P substituting for Co at the Σ9 (221)[1-10] symmetric tilt grain boundary of fluorite CoSi2, 0.79 solutes per nm² of boundary by PBEsol (remark: not checked against measurements; the solute's site lies off the boundary plane) -> energy of segregation from the same kind of site in bulk CoSi2 to the most stable site (negative if bound) -0.02 eV